Calculated properties

diamond (carbon), substitutional iridium impurity, q = +1; PBEsol (remark: from a small supercell, whose images affect the defect strongly); Ir-C bond length (4 nearest C atoms): 1.83 Å; force constant k of the Ir–C stretch (4 nearest C atoms): 34.2 eV/Å²